Compound	Space group	Case	Method	Theoretical bandgap energy [eV]
MgBi₂F₁₂	P-1	freestanding sheet, 2-layer-thick film	HSE06+D3	4.84